DFT results

Calculations on an O atom (bonded to 2 In and 1 Ga; 2.65 Å from the defect) at interstitial H (charge -1; as H on metal; nearest metals Zn at 1.6 Å, Zn at 2.0 Å, In at 2.7 Å, Ga at 2.8 Å and Zn at 3.1 Å) in a-InGaZnO₄ cooled at a rate of 270 × 10¹² K/s with r2SCAN meta-GGA (remark: such values missed their lab check; a learned potential made the glass; usually not the lowest form at this charge; includes a lasting rearrangement of the glass) yield a quadrupole coupling C_Q of ¹⁷O of 4.52 MHz and a field-gradient asymmetry η of 0.26.